Q: What does dielectric-dependent PBE0 give for amorphous Al0.7Y0.3O1.5 deposited on GaN (remark: a learned potential made the glass)?
A: The calculated insulator band gap is 6.578 eV.

Q: What does dielectric-dependent PBE0 give for amorphous CaMgO2 deposited on GaN (remark: a learned potential made the glass)?
A: The calculated insulator band gap is 5.275 eV.

Q: What does dielectric-dependent PBE0 give for amorphous MgSiO3 deposited on 4H-SiC (remark: a learned potential made the glass)?
A: The calculated insulator band gap is 7.861 eV.

Q: What does dielectric-dependent PBE0 give for amorphous Ga0.8Si0.2O1.16N0.29 deposited on GaN (remark: a learned potential made the glass)?
A: The calculated insulator band gap is 4.351 eV.

Task: estimate the dielectric-dependent PBE0 result for amorphous La0.6Al0.4O1.5 deposited on Ge (remark: a learned potential made the glass; this method failed its lab check).
Answer: calculated insulator band gap 5.968 eV

Task: estimate the dielectric-dependent PBE0 result for amorphous Zr0.9Al0.1O1.95 on 4H-SiC (remark: a learned potential made the glass).
Answer: calculated insulator band gap 5.645 eV

Task: estimate the dielectric-dependent PBE0 result for amorphous Al0.6Zr0.4O1.7 deposited on Ge (remark: a learned potential made the glass; this method failed its lab check).
Answer: calculated insulator band gap 6.637 eV

Task: estimate the dielectric-dependent PBE0 result for amorphous La0.7Si0.3O1.65 deposited on Si (remark: a learned potential made the glass; this method failed its lab check).
Answer: calculated insulator band gap 6.038 eV

Task: estimate the dielectric-dependent PBE0 result for amorphous Ti0.7Ga0.3O1.85 on Ge (remark: a learned potential made the glass; this method failed its lab check).
Answer: calculated insulator band gap 5.020 eV

Q: What does dielectric-dependent PBE0 give for amorphous BaCaO2 on GaN (remark: a learned potential made the glass)?
A: The calculated insulator band gap is 4.057 eV.

Q: What does dielectric-dependent PBE0 give for amorphous Si2Y2O7 deposited on 4H-SiC (remark: a learned potential made the glass)?
A: The calculated insulator band gap is 7.294 eV.

Q: What does dielectric-dependent PBE0 give for amorphous Mg0.9Ta0.1O0.84N0.21 deposited on GaN (remark: a learned potential made the glass)?
A: The calculated insulator band gap is 4.460 eV.

Task: estimate the dielectric-dependent PBE0 result for amorphous Ta0.8Si0.2O2.4 deposited on Ga2AsSb (remark: a learned potential made the glass; this method failed its lab check).
Answer: calculated insulator band gap 6.054 eV

Task: estimate the dielectric-dependent PBE0 result for amorphous Ti0.7Ga0.3O1.85 deposited on Si (remark: a learned potential made the glass; this method failed its lab check).
Answer: calculated insulator band gap 5.020 eV

Task: estimate the dielectric-dependent PBE0 result for amorphous Sc0.7Sn0.3O1.41N0.16 deposited on 4H-SiC (remark: a learned potential made the glass).
Answer: calculated insulator band gap 3.855 eV

Task: estimate the dielectric-dependent PBE0 result for amorphous ZrO2 on InGaP2 (remark: a learned potential made the glass; this method failed its lab check).
Answer: calculated insulator band gap 5.448 eV

Q: What does dielectric-dependent PBE0 give for amorphous Dy0.8Al0.2O1.5 on GaN (remark: a learned potential made the glass; 4f levels left out)?
A: The calculated insulator band gap is 5.734 eV.

Task: estimate the dielectric-dependent PBE0 result for amorphous Hf0.6Sc0.4O1.8 deposited on GaN (remark: a learned potential made the glass).
Answer: calculated insulator band gap 6.075 eV

Task: estimate the dielectric-dependent PBE0 result for amorphous Nb0.7Al0.3O2.2 deposited on GaN (remark: a learned potential made the glass).
Answer: calculated insulator band gap 5.798 eV

Task: estimate the dielectric-dependent PBE0 result for amorphous Si3N4 deposited on WS2 monolayer (remark: a learned potential made the glass; this method failed its lab check).
Answer: calculated insulator band gap 4.655 eV

Q: What does dielectric-dependent PBE0 give for amorphous In0.8Nb0.2O1.7 deposited on Si (remark: a learned potential made the glass; this method failed its lab check)?
A: The calculated insulator band gap is 3.499 eV.

Task: estimate the dielectric-dependent PBE0 result for amorphous Ga0.9Ge0.1O1.55 deposited on Si (remark: a learned potential made the glass; this method failed its lab check).
Answer: calculated insulator band gap 4.823 eV

Task: estimate the dielectric-dependent PBE0 result for amorphous Nb0.6Ga0.4O2.1 deposited on GaN (remark: a learned potential made the glass).
Answer: calculated insulator band gap 5.551 eV

Task: estimate the dielectric-dependent PBE0 result for amorphous La0.9Si0.1O1.55 deposited on GaN (remark: a learned potential made the glass).
Answer: calculated insulator band gap 5.438 eV

Task: estimate the dielectric-dependent PBE0 result for amorphous Si0.7Sc0.3O1.85 deposited on GaN (remark: a learned potential made the glass).
Answer: calculated insulator band gap 8.254 eV

Task: estimate the dielectric-dependent PBE0 result for amorphous SiO2 deposited on GaAs (remark: a learned potential made the glass; this method failed its lab check).
Answer: calculated insulator band gap 9.830 eV

Task: estimate the dielectric-dependent PBE0 result for amorphous Al0.5B0.5O0.33N0.78 deposited on 4H-SiC (remark: a learned potential made the glass).
Answer: calculated insulator band gap 5.270 eV

Q: What does dielectric-dependent PBE0 give for amorphous Ta0.9La0.1O2.4 deposited on Si (remark: a learned potential made the glass; this method failed its lab check)?
A: The calculated insulator band gap is 5.573 eV.

Task: estimate the dielectric-dependent PBE0 result for amorphous ScN0.27O1.09 deposited on SiGe (remark: a learned potential made the glass; this method failed its lab check).
Answer: calculated insulator band gap 4.259 eV

Task: estimate the dielectric-dependent PBE0 result for amorphous Ti0.6Al0.4O1.8 deposited on SiGe (remark: a learned potential made the glass; this method failed its lab check).
Answer: calculated insulator band gap 5.346 eV

Task: estimate the dielectric-dependent PBE0 result for amorphous Si0.9Hf0.1O2 on 3C-SiC (remark: a learned potential made the glass; this method failed its lab check).
Answer: calculated insulator band gap 9.132 eV

Q: What does dielectric-dependent PBE0 give for amorphous Sc0.8Y0.2O1.5 deposited on SiGe3 (remark: a learned potential made the glass; this method failed its lab check)?
A: The calculated insulator band gap is 5.954 eV.